Calculated properties

compound; symmetry; case; functional; energy of formation [eV]
YIrZn; Cmcm, no. 63; neutral Zn_{Ir} center, 36-atom host supercell, chemical potentials taken from the elemental phases; PET-MAD-S 1.6 (machine-learned potential); 1.04